First-principles data

Crystal; Symmetry; System; Method; E_vac − EF [eV]
(100) Mo2MgSi2 surface; P4/mbm, no. 127; 6.6 Å film; DFT-HSE06; 4.2